First-principles data

Crystal & Space group & Functional & Remark & Volume [Å³/atom] \\
\hline
BaInFeF6 & P3m1 & r2SCAN+rVV10 & - & 14.6 \\
orthorhombic Ag$_2$MoWTa$_4$ & Amm2 & PBEsol & - & 16.9 \\
rhombohedral Mg$_3$Ba$_2$Ge & R$\bar{3}$m & SCAN+rVV10 & - & 29.5 \\
tetragonal Pt$_{10}$RhIr & I4/mmm & HSE06 & - & 14.9 \\
tetragonal ZnCuCa$_2$O$_4$ & P4/mmm & r2SCAN & - & 14.6 \\
HfZrS2Se2 & Cm & rVV10 & - & 24.4 \\
Mg$_{2}$ZnSSeTe & C2 & r2SCAN & - & 25.9 \\
Cr3FeAl4 & P4/mmm & HSE06 & not the ground state; doubtful & 14.5 \\